DFT results

Task: estimate the r2SCAN+D3(BJ) result for a (110)-oriented surface of Y5Cu4Ga (P4/mmm, no. 123) (film thickness 7.3 Å).
Answer: density of states within about 0.2 eV of the Fermi level 0.788 states/eV per atom

Task: estimate the PET-OMat-S (machine-learned potential) result for Si_Ga in cadmium gallate (P-42m, no. 111) (1/8 substitution).
Answer: substitution energy -2.1 eV

Q: What does hybrid DFT (HSE06) give for Cl_F (site 3 of 4) in NaVF4 (P2_1/c, no. 14) (1/32 substitution) (remark: doubtful: it includes the strain energy of another functional's geometry)?
A: The substitution energy is 2.8 eV.

Q: What does PET-MAD-S 1.6 (machine-learned potential) give for Nb5VMo6Si4 (C2, no. 5)?
A: The shear modulus (Hill average) is 117.1 GPa, the Young's modulus (Hill average) is 289.6 GPa, the highest zone-centre vibration of the computed cell is 331.7 cm⁻¹, the energy of mixing from V3Mo3Si2 and Nb3Mo3Si2 in the R32 structure is 12.04 meV/atom, the Poisson's ratio (Hill average) is 0.236 and the longitudinal speed of sound in a polycrystal is 6.427 km/s.

Q: What does hybrid DFT (HSE06) give for a (100)-oriented surface of LaNiGeN (P4/nmm, no. 129) (film thickness 5.7 Å)?
A: The density of states within about 0.2 eV of the Fermi level is 0.315 states/eV per atom.

Q: What does PET-OMat-S (machine-learned potential) give for Zn_Al in full-Heusler Co2FeAl (1/8 substitution)?
A: The substitution energy is 1.2 eV.

Q: What does DFT-LDA give for an ultrathin sheet of chromium sulfide chloride (P3m1, no. 156) (3 monolayers)?
A: The cleavage energy is 0.2 J/m2.

Q: What does DFT (PBEsol) give for AgTeI (C2/m, no. 12)?
A: The shear modulus (Hill average) is 12.43 GPa, the Young's modulus (Hill average) is 32.00 GPa, the Poisson's ratio (Hill average) is 0.287, the longitudinal speed of sound in a polycrystal is 2.523 km/s and the transverse speed of sound in a polycrystal is 1.380 km/s.